First-principles data

rSCAN gives TiTa2Mo (F-43m, #216) a density of states within about 0.2 eV of the Fermi level of 1.441 states/eV per atom and a mean Fermi velocity of 4.712 10⁵ m/s.
PBEsol predicts that Zn6Ag2B (Fm-3m, #225) (remark: doubtful) has a density of states within about 0.2 eV of the Fermi level of 0.365 states/eV per atom.
SOGGA gives AgCd2Ga (R3m, #160) (using the AgZn2Ga cell parameters) a density of states within about 0.2 eV of the Fermi level of 0.246 states/eV per atom and a mean Fermi velocity of 10.54 10⁵ m/s.
HSE06 gives Au2CuSn (R3m) a density of states within about 0.2 eV of the Fermi level of 0.268 states/eV per atom, a mean Fermi velocity of 12.11 10⁵ m/s, a shear modulus (Hill average) of 8.95 GPa, a Young's modulus (Hill average) of 25.99 GPa, an elastic constant C11 of 120.3 GPa and an elastic constant C12 of 85.39 GPa.
r2SCAN gives MnGaGe (P4/nmm, #129) (uniaxial [100] strain of -2.4%) a density of states within about 0.2 eV of the Fermi level of 0.495 states/eV per atom, a spin polarisation near the Fermi level of -15.15 %, a largest spin moment on one atom of 3.205 μB and a uniaxial stress, positive in tension of -2.012 GPa. Experiment gives unstrained MnGaGe (Cu2Sb type, P4/nmm) an ordered moment of 1.66 μB (for Mn, M(I) site).
PBEsol predicts that SbBN2 (P-4m2) has a density of states within about 0.2 eV of the Fermi level of 0.589 states/eV per atom and a mean Fermi velocity of 3.906 10⁵ m/s.
WC gives SnGe (Pmma) (at 6 GPa) a density of states within about 0.2 eV of the Fermi level of 0.070 states/eV per atom.
r²SCAN+SOC gives HfZrRu2As2 (P-4m2, #115) a density of states within about 0.2 eV of the Fermi level of 1.115 states/eV per atom.